Calculated properties

Formula  Symmetry  Case  Theory  Result
La3MgCo8  R3m  -  DFT (r2SCAN)  volume 16.2 Å³ per atom
NpNaK$_2$O$_4$  P2/m, #10  -  DFT (r2SCAN)  site moments (Np) 1.73 μB
IrNi$_2$Mo  I$\bar{4}$m2, #119  Mössbauer signal from 193Ir nuclei  DFT (r2SCAN)  isomer shift against Ir metal (Ir) 1.23 mm/s
Sr2MnPaS6  P21/c  -  hybrid DFT (HSE06)  calculated band gap 0.52 eV